Crystal, Space group, Method, B0 [GPa]
WMnGa2O8, #65, MACE-MPA-0 (machine-learned potential), 164
Ni4Ti3ZrGe4, #215, r²SCAN, 156
V2ZnMgO6, #38, PBEsol, 124
MoScO4F, #12, PET-OMAD-S (machine-learned potential), 28
Al2W3NbTa2, #5, PET-OMAD-S (machine-learned potential), 201
Ca3Nb3Ir6AlZn2, F222, MACE-MPA-0 (machine-learned potential), 105
ScHfZn2, P4/mmm, PBEsol, 103
VTaSi, #189, SevenNet-l3i5 (machine-learned potential), 203
Pb3BiRu2, #12, r²SCAN, 45
Li7Na, #229, r²SCAN, 12
Mg2AlSbO6, #146, PBEsol, 186
Ta4RhCo, P4/mcc, PET-OMat-S (machine-learned potential), 217
CuPd7P2, #139, PBEsol, 188
Ta4Nb4Co, I4/mmm, PET-OMat-S (machine-learned potential), 184
Ti8C3P2N3, #164, PBEsol, 240
PdCo6, #166, PBEsol, 232